Within optB88-vdW//rev-vdW-DF2, Ru(dmbd) adsorbed on Ru/Si-terminated CsCl-type RuSi(110) (dmbd: 2,3-dimethylbutadiene) (remark: the same calculation in rev-vdW-DF2 missed its lab check) is found to have a formation energy (against Ru(s), CH4(g) and H2(g)) of 4.92 eV.

Within PBE0-D3(BJ)//ωB97X-D3(BJ), the gas-phase dissociative electron attachment e⁻ + CrO2H(OiPr) → Cr(O)H(OiPr)⁻ + O (remark: not checked against measurements; the double hybrid and the other functionals disagree) is found to have a thermochemical threshold energy at 0 K of 2.76 eV.

Within HSE06 ΔSCF on r²SCAN+rVV10 geometries, a C atom (in a molecule with no bond to the surface; bonded to H and 2 C) of intact adsorbed hexafluoroacetylacetone (enol) on OH-terminated amorphous SiO$_{2}$ (4.1 OH nm⁻²) (surface coverage 0.69 nm⁻²) (remark: its lab check passed, but had no case like this; one small patch, and a learned potential made the glass; the surface is metastable, as it has a lower form) is found to have a core-level C 1s binding energy (from the vacuum level of the adsorbate-free surface, calibrated to one measured line) of 291.15 eV.

A Si atom (bonded to O and 3 C) of intact adsorbed SiMe3(OMe) on clean (110)-oriented RuAl surface (surface coverage 1.00 nm⁻²) was studied in r²SCAN+rVV10 (remark: at best metastable, as a reacted form is lower), where its bond length Si-O equals 1.70 Å, its shortest bond length Si-C equals 1.86 Å, its longest bond length Si-C equals 1.87 Å and its height above the adsorbate-free surface's top heavy atom equals 3.6 Å.

Within r²SCAN+rVV10, a surface F atom (bonded to Al, and to Al of the adsorbate; 0.4 Å above the adsorbate-free surface's top heavy atom) beside intact adsorbed AlMe3 on non-crystalline Al$_{2}$O$_{3}$ carrying 7.2 fluorine atoms per nm² of surface (surface coverage 0.90 nm⁻²) (remark: one small patch, and a learned potential made the glass; the surface is metastable, as it has a lower form; partly dissociated, with a bond stretched by over 18%; at best metastable, as a reacted form is lower; a bond of the surface opens) is found to have a bond length F-Al of 1.77 Å and a bond length F-Al (to the adsorbate) of 1.81 Å.

Within r²SCAN+rVV10, the reaction In(CH3)3(g) + NH2* → NH(In(CH3)2)* + CH4(g) (exchange with a surface group; the two bonds swap partners) at a surface Ga atom on otherwise bare GaN(10$\bar{1}$0) (N-H at a neighbouring site, 1.32 nm² periodic surface cell) (remark: not checked against measurements; a lower path may exist; other bonds change too) is found to have an activation barrier (from the start of the path) of 2.02 eV, a transition-state energy (relative to the separated reactants) of -0.03 eV and a reverse barrier (from the adsorbed products) of 2.46 eV.

A Hf atom (bonded to 6 O at 1.99 to 2.61 Å; 3.7 Å from the defect's centre; 0.6 Å into the amorphous HfO2 from the interface) at an O vacancy (charge +1; spin moment 1 μB; 4.1 Å into the amorphous HfO2 from the interface) in a stack of a-HfO$_{2}$-coated a-Al$_{2}$O$_{3}$ was studied in HSE06 ΔSCF (remark: atoms' shifts narrowly missed their lab check; one small model of the interface; the mean of any spin-split line; includes a wider rearrangement of the stack; includes a move of the unpaired electrons, which photoemission may not show; the frozen core made Hf's shifts 21% too large in test molecules), where its core-level Hf 4f binding-energy shift (relative to the mean line inside the amorphous HfO2 without the defect) equals -0.68 eV.

SiH$_{2}$Cl(a) → SiHCl(a) + H(a) on NiSi(111)-Ni/Si was studied in RPBE//rev-vdW-DF2, where its activation barrier from the adsorbed reactant equals 0.51 eV.